DFT results

the aqueous cleavage of the Zr-N bond of Zr(OH)3-NHZr(OH)3 (a cluster model of the oxidised surface of a nitride of Zr) by HF2⁻ (3 further explicit waters, etchant at 1 mol/L, a path on which the metal first binds the new group) was studied in ωB97M-V/SMD//B3LYP-D4 (remark: this method missed its lab check; includes the metal's uptake of water; the metal may hold too few waters; forms with a further bridge, which can be much lower, were left out), where its electronic energy change on forming the reactant complex from the isolated reactants equals -190.9 kJ/mol, its electronic energy change from the separated reactants to the first transition state (forming the Zr-F bond) equals -178.0 kJ/mol, its ΔE_elec(separated reactants → IM1, bond unbroken, new metal-bound group other than H2O) equals -253.4 kJ/mol, its Eel(TS2, Zr–F forming) − Eel(separated reactants) equals -225.1 kJ/mol, its electronic energy of the second intermediate (bond intact, new non-water ligand on the metal) relative to separated reactants equals -294.5 kJ/mol and its relative electronic energy of the product complex (separated reactants set to zero) equals -294.2 kJ/mol.
the aqueous conversion of [NiF4(H2O)2]²⁻ (distorted octahedral, triplet) to [NiF4(H2O)]²⁻ (square pyramidal, triplet) (balanced with H2O(l)) was studied in PBE0-D3(BJ)/SMD//B3LYP-D4 with no outer waters (remark: not checked against measurements; a species may have a lower form), where its standard Gibbs energy change at 25 °C equals -0.5 kJ/mol.
orthorhombic V2B3 (Cmcm) was studied in RPBE//rev-vdW-DF2 (remark: not checked against measurements), where its Gibbs free energy of formation at 200 °C (harmonic approximation) equals -0.768 eV atom⁻¹, its Gibbs free energy of formation at 300 °C (harmonic approximation) equals -0.763 eV atom⁻¹ and its Gibbs free energy of formation at 400 °C (harmonic approximation) equals -0.758 eV atom⁻¹.
substitutional O at the Cl site in a freestanding β-ZrNCl monolayer was studied in rev-vdW-DF2 (remark: a carrier spreads over the cell; one charge is never the lowest in HSE06 (negative U); such values missed their lab check), where its E(+/0) - E_VBM equals 0.13 eV, its E_CBM - E(+/0) equals 1.79 eV, its absolute (+1/0) transition level (vacuum level = 0) equals -6.75 eV, its E(0/-) - E_VBM equals 0.30 eV, its E_CBM - E(0/-) equals 1.61 eV and its absolute (0/-1) transition level (vacuum level = 0) equals -6.58 eV.
Within rev-vdW-DF2, subsurface interstitial O under the Ir(111) surface (1.7 O atoms/nm², most stable site up to 2.15 Å deep) is found to have a maximum host-atom displacement of 0.42 angstrom and a host deformation energy of 2.19 eV.
Within DD-r2SCAN, P on O's site in MgO (Fm-3m) (net spin 2 μB at charge +1 and 1 μB at charge 0) (remark: such values missed their lab check) is found to have a vertical transition energy for radiative electron capture, initial charge state +1 of 4.29 eV, a Franck-Condon photoionization energy for electron release from charge 0 of 6.56 eV, a vertical optical emission energy, defect to valence band, charge 0 before capture of 2.07 eV and a vertical photoionization energy for hole emission from charge state +1 of 4.34 eV.
an intermediate in the gas-phase protonolysis reaction NbI5 + N2H4 → Nb(NH2NH)I4 + HI (spin multiplicity 1, reacting bonds limited to the existing H-N and the new Nb-N) was studied in ωB97X-D3(BJ), where its H-I internuclear distance for the bond formed in going from reactants to products equals 2.38 angstrom and its H-I Mayer bond order (bond formed by the reaction) equals 0.25.
[Ru(C2H4NO2)(OH)(H2O)3]⁺ dissolved in water (octahedral, doublet, ligand bound by 1 amine N and 1 carboxyl O; ligand, in any protonation state: glycinate) was studied in B3LYP-D4/C-PCM with no outer waters, where its Ru–O(carboxyl) bond length equals 2.002 angstrom, its Ru–N(amine) bond length equals 2.071 angstrom, its ruthenium–hydroxide bond length equals 1.930 angstrom, its shortest Ru–O(aqua) bond length equals 2.114 angstrom and its longest Ru–OH2 bond length equals 2.161 angstrom.
Within r2SCAN+rVV10, antipolar orthorhombic (Pbca) ZrO2 with Y on 6.25% of the cation sites and compensating vacancies on 1.56% of the O sites (clamped to the polar phase's (111) plane at -2% biaxial strain, in its own lowest orientation, one quasi-random Zr30Y2O63 cell) (remark: not checked against measurements) is found to have a shortest pseudocubic lattice parameter of 5.015 angstrom, a middle pseudocubic lattice parameter of 5.078 angstrom and a long-axis lattice parameter of the pseudocubic cell of 5.232 angstrom.
MeNH2 adsorbed on fluorinated monoclinic HfO2(-111), with 18.3 F per nm² (0.76 intact molecules per nm²) was studied in r2SCAN+rVV10 (remark: not checked against measurements; the surface is metastable, as it has a lower form; a bond of the surface opens), where its energy of adsorption, negative when adsorption is favorable equals -1.65 eV.
the Cl-transfer step from adsorbed SiHCl3 to the W(110) surface, SiHCl3* → SiHCl2* + Cl* was studied in r2SCAN+rVV10//rev-vdW-DF2 (remark: the same calculation in rev-vdW-DF2 missed its lab check; it probably has a faster way to split; the saddle is mainly another motion than the bond's breaking), where its forward activation barrier from the adsorbed reactant equals 0.07 eV and its transition-state energy relative to the gas-phase reactant equals -0.65 eV.
Within CCSD(T)//ωB97X-D3(BJ), dissociative ionization of gas-phase ZrFCl2 by electron impact to give ZrCl2⁺ + F + 2e⁻ (remark: not checked against measurements) is found to have a thermodynamic energy threshold E_thr at 0 K of 14.13 eV.
Interstitial Fe in 4H-SiC (P63mc) (in its lowest form at each charge) was studied in DFT-HSE06 (remark: not checked against measurements), where its Fermi level above EV at which the stable charge state changes between +1 and 0, for a hydrostatic volume change of -1.5% equals 1.968 eV, its Fermi level above EV at which the stable charge state changes between +1 and 0, for a hydrostatic volume change of +1.5% equals 1.950 eV, its Fermi level above EV at which the stable charge state changes between +1 and 0, with -2% biaxial strain in the (001) plane equals 1.869 eV, its Fermi level above EV at which the stable charge state changes between +1 and 0, with +2% biaxial strain in the (001) plane equals 1.849 eV, its (+1/0) charge transition level above the VBM at -1% strain under uniaxial stress along [100] equals 1.889 eV and its (+1/0) charge transition level above the VBM at +1% strain under uniaxial stress along [100] equals 1.919 eV.
The reaction O(surface) + 2 HCl(g) → 2 Cl(surface) + H2O(g) on chlorine-modified α-Al2O3(0001) (2.9 O/nm² of the bare surface replaced, each by 2 Cl) (periodic surface cell, 1.37 nm² in area) was studied in r2SCAN+rVV10 (remark: not checked against measurements), where its ΔEr averaged over coverage from 0 to this value equals -1.50 eV and its mean energy change of the reaction on going from 0.7 nm⁻² to this coverage equals -1.44 eV.
wurtzite-structure AlN containing 8.33 at.% magnesium and 8.33 at.% zirconium relative to total cations ((0001) film, +1% biaxial strain, one Al40Mg4Zr4N48 SQS) was studied in r2SCAN+rVV10, where its effective CN of N equals 3.9 and its average bond length of N equals 1.924 angstrom.
Within r2SCAN+rVV10//rev-vdW-DF2, Al(CH3CH(CH2)CH3)2F/Al3Ta(110) (Al-terminated) (remark: the same calculation in rev-vdW-DF2 missed its lab check) is found to have an Ead (negative = bound) of -2.16 eV and a ΔE_form (ref. Al(s), CH4(g), HF(g), H2(g)) of 2.26 eV.